1. Al3B5N8 (Amm2), at 4 GPa: r²SCAN+D3(BJ) mean atomic volume 9.9 Å3/atom